Simulation summary

* bare RuAl(110), Cl atom (bonded to Al and 2 Ru of the surface; one of 2 alike) of reacted WCl5 (split into Cl3W (on Al and Ru) and 2 × Cl (on Al and Ru)), coverage 1.00 per nm²: r²SCAN+rVV10 (remark: other products may be lower) bond length Cl-Al (to the surface) 2.39 Å, shortest bond length Cl-Ru (to the surface) 2.47 Å, longest bond length Cl-Ru (to the surface) 2.50 Å, height above the adsorbate-free surface's top heavy atom 1.9 Å